[DFT-r2SCAN] rhombohedral ordered In0.8Ga0.2P0.2Sb0.8 (R3m): atomic volume = 32.0 Å3/atom
[PET-MAD-S 1.6 (machine-learned potential)] orthorhombic K2Li4BiAs (Pmm2): atomic volume = 25.8 Å3/atom
[DFT-r2SCAN] AlTaPt2 (Pmm2): formation energy per atom = -0.77 eV per atom
[RPA@r2SCAN] rhombohedral NbInO2 (R-3m): formation energy per atom = -1.78 eV per atom
[DFT-PBEsol] Cu3Au-type Cu3Pt: D(E) averaged from about 0.2 eV below to about 0.2 eV above E_F = 0.494 states/eV per atom, average electron speed at the Fermi level = 4.933 10⁵ m/s, G_H = 62.16 GPa, polycrystalline Young's modulus (Hill) = 169.2 GPa, C11 = 247.4 GPa, C12 = 180.1 GPa
[r2SCAN+SOC] trigonal Ta2HfMoP4 (P3m1): formation energy per atom = -0.98 eV per atom
[optB88-vdW] Pb2CdS3 (Immm), +4.5% biaxial strain in the (001) plane (remark: without LO-TO splitting): maximum zone-center phonon frequency (no LO-TO splitting) = 214 cm^-1
[MACE-MPA-0 (machine-learned potential)] TiPt3In2 (P4/mmm) (remark: doubtful: it relaxed to a cell whose proportions differ from the given one's by over 8%): C44 = 51.86 GPa, Poisson's ratio (Hill) = 0.395